HSE06 predicts that Sn incorporated on the Ga sublattice (site 2 of 2) in ScGaN2 [Cm] (1 in every 8 substituted) has a calculated widest gap near the Fermi level of 2.655 eV and a calculated gap between filled and empty levels of 0.000 eV.
PBEsol gives Cu incorporated on the Ru sublattice in V5RuGe2 [P-4m2] (1 in every 4 substituted) a density of states within about 0.4 eV of the Fermi level of 0.705 states/eV per atom.
r2SCAN predicts that LaAgPb [P63mc] has a volume of 27.6 Å³/atom.
r2SCAN predicts that Co2AgCu [R-3m] has a magnetic moment of 0.92 μB/atom.
HSE06 predicts that Hg6SeSTe4 [Cm] has a volume of 32.7 Å³/atom.
HISS predicts that a (001) film of Ti5O2 (about 8 Å thick, with V for the outermost Ti) has a calculated band gap of 0.00 eV.
r2SCAN+D3(BJ)-ATM predicts that the (100) surface of Cs2UO4 [I4/mmm] (4.4 Å film) has an electron affinity of 1.67 eV.
SG4 predicts that Ti2In2N [R-3m] has a density of states within about 0.2 eV of the Fermi level of 0.570 states/eV per atom.
r2SCAN gives Sc incorporated on the Al sublattice in gamma-titanium aluminide (1 in every 16 substituted) a lattice constant a of 2.838 Å, a lattice constant c of 4.050 Å, a mean distance from the doped site to its 12 nearest neighbours of 2.896 Å and a change in volume per atom of 1.580 %.
SevenNet-l3i5 (machine-learned potential) predicts that ScTlGeBr6 [P312] (remark: without LO-TO splitting) has a highest zone-center phonon of 212 cm-1.
rev-vdW-DF2 gives Sb incorporated on the Te sublattice (site 5 of 5) in Bi4STe5 [P1] (1 in every 15 substituted) (remark: doubtful: it includes the strain energy of another functional's geometry) a substitution energy of 0.87 eV.
OFR2 gives Au incorporated on the Cu sublattice in Co9AgCu2 [C2/m] (1 in every 8 substituted) a density of states within about 0.4 eV of the Fermi level of 1.050 states/eV per atom, a spin polarisation near the Fermi level of -74.34 %, a net spin moment of the cell of 63.64 μB and a largest spin moment on one atom of 1.870 μB.